MoAg [Pmma] by hybrid DFT (HSE06) → calculated band gap 0.0 eV
α-Zn3P2 [P42/nmc], +2.4% uniaxial strain along [001], other dimensions held by DFT (r2SCAN) → calculated band gap 0.7 eV [experiment: unstrained Zn3P2 (tetragonal, P42/nmc): band gap = 1.5 eV (direct)]
Co-Ni-Cu compound CoNi$_2$Cu$_2$ [Imm2], using the RuNi$_2$Cu$_2$ cell parameters by DFT (r2SCAN) → calculated band gap 0.0 eV
thallium calcium lead bromide (Tl$_2$CaPbBr$_6$) [Fm$\bar{3}$m] by hybrid DFT (HSE06) → calculated band gap 3.9 eV
lutetium selenide (LuSe$_2$) [Pmmn] by BEEF-vdW → calculated band gap 0.0 eV
Ga$_2$Se$_3$S$_2$ [Cm] by RS-DDH → calculated band gap 2.7 eV
K4NiPdSe4 [C2/m], on the lattice of K4NiPdTe4 by r2SCAN50 → calculated band gap 3.4 eV
zirconium iron nitride (Zr$_2$FeN) [P6$_3$/mmc] by hybrid DFT (HSE06) → calculated band gap 0.0 eV
rubidium calcium bromide (Rb$_2$CaBr$_4$) [I4/mmm] by hybrid DFT (HSE06) → calculated band gap 5.2 eV
Zn2HfGeO6 [R3] by hybrid DFT (HSE06) → calculated band gap 4.5 eV
Pd-In-Sn compound Pd$_4$In$_3$Sn$_2$ [C2/m] by DFT (LDA) → calculated band gap 0.0 eV
lithium strontium bismuth antimonide (Li$_4$Sr$_4$Bi$_3$Sb) [I4mm], -0.75% strain applied along the [100] axis by hybrid DFT (HSE06) → calculated band gap 1.2 eV